First-principles data

Q: What does DFT (PBEsol) give for neutral interstitial germanium (Ge(i)) in Ge3Y2Zn6 (P31m, no. 157) (vs. pure elements, 33 atoms/cell)?
A: The formation energy is 2.61 eV.

Task: estimate the DFT (r2SCAN) result for a neutral vacant palladium site (Va(Pd)) (14-fold site) in Cu4LaPd8 (C2/m, no. 12) (vs. pure elements, 26 atoms/cell).
Answer: formation energy 1.40 eV

Q: What does SevenNet-0 (machine-learned potential) give for LiAgAl2Sn2Se8 (Imm2)?
A: The volume is 24.3 Å³ per atom.

Q: What does r2SCAN+D3(BJ) give for HfS4Se8Sn2Zr3 (Cm, no. 8)?
A: The formation energy is -1.26 eV per atom.

Task: estimate the TM result for Ag2Al(110) (C2/c, no. 15) (8.2 Å slab) (remark: doubtful: it includes the strain energy of another functional's geometry).
Answer: surface energy 1.44 J/m²

Q: What does DFT (r2SCAN) give for C2HfN2Ti7 (Pmm2, no. 25)?
A: The density of states within about 0.4 eV of the Fermi level is 0.528 states/eV per atom.

Q: What does DFT (PBEsol) give for a neutral vacant nitrogen site (Va(N)) in NZnZr2 (P6_3/mmc, no. 194) (cell size N_atoms = 32)?
A: The density of states within about 0.4 eV of the Fermi level is 0.584 states/eV per atom.

Q: What does hybrid DFT (HSE06) give for Ba2O4Ti (P2_1/c, no. 14)?
A: The formation energy is -3.13 eV per atom.
In the lab, it shows a formation enthalpy of -2233.4 kJ/mol (monoclinic, 298 K).

Task: estimate the DFT (PBEsol) result for FePt2(001) (I4_1/amd, no. 141) (11.5 Å slab) (remark: doubtful).
Answer: spin polarisation near the Fermi level -30.47 %

Task: estimate the HSE03 result for CuHf6Zn5(001) (Immm, no. 71) (6.9 Å slab).
Answer: work function 4.42 eV

Q: What does HISS give for a sheet of GeAs2Te4 (R-3m) (1 layer)?
A: The ionization energy is 5.04 eV.

Q: What does r2SCAN+rVV10 give for a neutral silicon-on-cobalt antisite defect (Si(Co)) (12-fold site) in Co6Si4Zr (P-6m2, no. 187) (vs. pure elements, 33 atoms/cell)?
A: The formation energy is 0.85 eV.

Task: estimate the DFT (r2SCAN) result for Au substituting for Ti (15-fold site) in Ti5Si3 (P63/mcm) (1 in 20).
Answer: lattice constant a 7.438 Å, lattice constant c 5.135 Å, mean distance from the doped site to its 15 nearest neighbours 3.027 Å and change in volume per atom -0.022 %

Task: estimate the r2SCAN+rVV10 result for heazlewoodite-type Ni3Se2(10-10) (6.9 Å slab).
Answer: density of states within about 0.2 eV of the Fermi level 0.743 states/eV per atom

Task: estimate the MACE-MPA-0 (machine-learned potential) result for In2GaAs2Sb (I-4m2).
Answer: lowest optical phonon at the zone centre (negative if imaginary) 48.59 cm⁻¹

Task: estimate the hybrid DFT (HSE06) result for the (11-20) surface of MnCo3 (P-6m2) (6.1 Å film).
Answer: density of states within about 0.2 eV of the Fermi level 0.211 states/eV per atom and spin polarisation near the Fermi level -5.24 %